{"formula": "bare TiN(100) versus amorphous Si3N4 with 4.3 NH2 and 4.3 NH per nm²", "case": "initial uptake of RuO4 after the inhibitor trimethoxy(propyl)silane (100 Pa; a full layer wherever it stays), precursor at 10 Pa", "xc": "transition-state theory on rev-vdW-DF2//r2SCAN+rVV10 (no better than guessing on published processes)", "remark": "this method missed its lab check on sticking probabilities; first steps on ideal surfaces, not a film's selectivity; one patch of a glass that a learned potential made; the slab has a lower form; this approach missed its lab check on selectivity", "log10 of the uptake rate on TiN(100) over that on Si3N4 at 150 °C": 9.5, "log10 of the uptake rate on TiN(100) over that on Si3N4 at 250 °C": 9.0}